Calculated properties

| crystal | system | functional | remark | adiabatic IP [eV] | vertical first electron affinity [eV] | electron affinity (adiabatic) [eV] | first VDE of the corresponding monoanion [eV] |
|---|---|---|---|---|---|---|---|
| gaseous ReS3 | name: rhenium trisulfide | ωB97M-V//ωB97X-D3(BJ) | not checked against measurements | 9.24 | 3.32 | 3.50 | 3.55 |